1. pristine InAs(110) surface, reaction Ti(NMe2)4 → Ti(NMe2)3* + NMe2* (dissociative adsorption), 1.57 nm² cell: r²SCAN+rVV10 (remark: the saddle covers only a later part of the step) transition-state Bader charge of the reacting In atom 1.01 e, transition-state Bader charge of the reacting As atom -0.98 e, transition-state Bader charge of the reacting Ti atom 1.98 e, transition-state Bader charge of the reacting N atom -1.17 e
2. Ir(111) (clean surface), surface Ir atom (bonded to 9 Ir, and to Cl and Si of the adsorbate; 0.1 Å above the adsorbate-free surface's top heavy atom) beside intact adsorbed SiCl2, coverage 0.98 per nm²: RPBE ΔSCF on r²SCAN+rVV10 geometries (remark: its lab check passed, but had no case like this; at best metastable, as a reacted form is lower) Ir 4f7/2 core-level binding energy (CLBE, Fermi-level reference, aligned to one measured peak) 60.51 eV, ΔE<sub>B</sub>(Ir 4f7/2) relative to the substrate line -0.30 eV